DFT results

hydrogenation of the surface acac ligand to Hacac* by N$_2$H$_4$*, leaving NH$_2$NH*, on Mo(110), Hacac: acetylacetone (enol), acac: acetylacetonate by harmonic transition-state theory on optB88-vdW//rev-vdW-DF2 (remark: the same calculation in rev-vdW-DF2 missed its lab check on barriers; a lower minimum lies just before the saddle) -> log10 of the forward rate constant in s⁻¹ (200 °C, per site at unit coverages) 4.4, log10 of the forward rate constant in s⁻¹ (300 °C, per site at unit coverages) 5.8, log10 of the forward rate constant in s⁻¹ (400 °C, per site at unit coverages) 6.8
CH$_3$CHC(ads) → CH$_3$CC(ads) + H(ads) on CoAl(110) with mixed Al/Co termination by harmonic transition-state theory on RPBE//rev-vdW-DF2 -> log10 of the forward rate constant in s⁻¹ (200 °C) 6.5, log10 of the forward rate constant in s⁻¹ (300 °C) 7.8, log10 of the forward rate constant in s⁻¹ (400 °C) 8.7, log10 of the backward rate constant in s⁻¹ (300 °C, per site at unit coverages) 5.1